{"compound": "amorphous SiO2 surface with an OH density of 4.1 nm⁻²", "system": "bis(ethylcyclopentadienyl)ruthenium adsorbed on a full inhibitor layer of butyltrihydroxysilane (bound by Si(nBu)(OH)3 + H* → SiC4H11O2* + H2O; 2.8 per nm²), 1.45 nm² supercell", "method": "transition-state theory on HSE06-D3(BJ)//r2SCAN+rVV10", "remark": "not checked against measurements; one patch of a glass that a learned potential made; the slab has a lower form; with estimated vibrations", "Arrhenius activation energy E_a,des for desorption of the intact molecule, T = 250 °C [eV]": 0.77, "lg(k_des/s⁻¹), molecular desorption, T = 150 °C": 9.1, "lg(k_des/s⁻¹), molecular desorption, T = 250 °C": 10.9, "lg(k_des/s⁻¹), molecular desorption, T = 350 °C": 12.0}